DFT results

When ordered CuAl0.5Ga0.5Se2 (I-4) is calculated with MACE-MPA-0 (machine-learned potential), the mixing energy relative to CuAlSe2 and CuGaSe2 in the I-42d structure is -1.045 meV atom⁻¹.